Calculated properties

formula & space group & functional & orientationally averaged effective hole mass (harmonic average) [m0] \\
\hline
Sc$_2$MgSe$_4$ & R3m & LDA & 0.416 \\